monoclinic Cs2BaZn2Se3S in Cm, no. 8
functional: HSE06
calculated lowest direct bandgap: 2.587 eV